First-principles data

AgCsHfTe₃ (space group P2₁/m, no. 11)
functional: r2SCAN+rVV10 with HSE06 band edges
remark: only lower bounds
p-type pinning energy E_pin(p) − E_VBM: -0.78 eV
n-type Fermi-level limit below the conduction band edge: -0.12 eV

cubic perovskite CaCsF₃ (space group Pm3̄m, no. 221)
functional: r2SCAN with HSE06 band edges
remark: only lower bounds
p-type pinning energy E_pin(p) − E_VBM: 0.10 eV
n-type Fermi-level limit below the conduction band edge: 0.81 eV

Li₃O₆SbZn₂ (space group C2/m, no. 12)
functional: r2SCAN with HSE06 band edges
p-type pinning energy E_pin(p) − E_VBM: 1.37 eV
n-type Fermi-level limit below the conduction band edge: 1.73 eV

Cu₂Se₃Ti (space group C2/m, no. 12)
functional: r2SCAN with HSE06 band edges
p-type pinning energy E_pin(p) − E_VBM: -0.08 eV
n-type Fermi-level limit below the conduction band edge: 0.28 eV